zinc-blende cadmium sulfide (F-43m, cubic) | DFT-PBE | lattice parameter a 5.936 angstrom | calculated density 4.588 g/cm^3 | mean distance to the closest neighbouring atom 2.570 angstrom | minimum distance from S to its nearest neighbors 2.570 angstrom | longest S–neighbour distance in the first coordination sphere 2.570 angstrom; vs lab value: a = 5.818 Å (β (cubic)), density = 4.87 g/cm³ (zincblende, 300 K)
W3TiS3Se5 (P3m1, trigonal) | GFN1-xTB (tight binding) (remark: without LO-TO splitting) | ω_max(Γ) 416 cm-1